Formula & Symmetry & Case & Theory & Remark & min eig(P$_{ij}$), elastic dipole tensor, q = +1, E$_{F}$ − E$_{VBM}$ = 0 (positive for expansion) [eV] & Intermediate principal value of the elastic dipole tensor (positive = expansive) for charge state +1, Fermi level at the VBM [eV] & Elastic dipole tensor, max. principal value (q = +1, E$_{F}$ at VBM, > 0 for expansion) [eV] \\
\hline
monoclinic HfO$_{2}$ & P2$_{1}$/c, no. 14 & N–Ti defect pair (N$_\text{i}$–Ti$_\text{Hf}$), most stable geometry for each charge state & DFT-HSE06 & not checked against measurements & -8.0 & -1.1 & 1.1 \\